Computed values

| Compound | Space group | Case | Functional | Typical spacing from one rhodium atom to the closest other rhodium atom [Å] | Typical interatomic distance from rhodium to the closest scandium atom [Å] | Typical interatomic distance from rhodium to the closest aluminum atom [Å] | Typical spacing from one scandium atom to the closest other scandium atom [Å] | Typical interatomic distance from scandium to the closest aluminum atom [Å] | Typical spacing from one aluminum atom to the closest other aluminum atom [Å] |
|---|---|---|---|---|---|---|---|---|---|
| cubic scandium trialuminide | Pm-3m | randomly distributed substitutional Rh on Al sites, c = 12.0/100 per lattice site, or 16% relative to Al sites only | GGA-PBEsol | 2.97 | 2.80 | 2.69 | 3.98 | 2.81 | 2.75 |